DFT results

BaV₃O₆ [Immm, No. 71] by DFT-HSE06 -> calculated E_gap 0.41 eV
Ti₂MoGe₂ [P4/mbm, No. 127], (221) surface plane by DFT-r2SCAN -> surface formation energy 1.89 J/m^2
CuIn7Nb8F48 [R-3] by DFT-r2SCAN -> mean atomic volume 18.9 Å³ per atom
Ba₂Ti₃Ta₄O₁₈ [P2₁/c, No. 14] by DFT-r2SCAN -> magnetization M 0.00 μ_B/atom
Zr₃Pt₃Sb₄ [I4̄3d, No. 220], compare: mixture by BEEF-vdW against the same mixture relaxed again -> E(compound) − E(competing-phase mixture) in BEEF-vdW 50 meV per atom
calcium metaplumbate (CaPbO₃) [Pnma, No. 62] by r²SCAN+rVV10 -> shear modulus 59 GPa, Young's modulus E 154 GPa
Th₃CoCd₃ [Fd3̄m, No. 227] by DFT-r2SCAN -> magnetization M 0.00 μ_B/atom
Pd8Ga2Te [P4/mmm] by DFT-r2SCAN -> incompressibility 157 GPa
Cd₂ZnS₃ [Imm2, No. 44] by DFT-r2SCAN -> heat of formation -0.85 eV/atom
NbGeSb [P4/nmm, No. 129], interstitial oxygen atom by DFT-r2SCAN -> E_b of one added O atom 0.53 eV, relaxation volume of one O interstitial 13.5 Å^3, change in total magnetic moment of the cell on adding one O atom 0.00 Bohr magnetons
Li₄OBr₂ [I4/mmm, No. 139] by DFT-r2SCAN -> shear modulus 24 GPa, Young's modulus E 58 GPa
Sr6Al7O16 [I-43d] by DFT-r2SCAN -> density ρ 3.42 g cm⁻³, energy relative to competing phases -7 meV per atom, atomisation energy per atom 6.05 eV/atom, Fermi-level density of states 0.08 per eV per atom